{"formula": "monoclinic MgRuO3", "sg": "C2/c", "xc": "DFT-PBEsol", "remark": "doubtful: it includes the strain energy of another functional's geometry", "energy per atom referenced to the R-3 structure [meV per atom]": 54.49}
{"formula": "cubic Ba2BiTaO6", "sg": "Fm-3m", "xc": "MACE-MPA-0 (machine-learned potential)", "energy per atom referenced to the R-3 structure [meV per atom]": 15.23}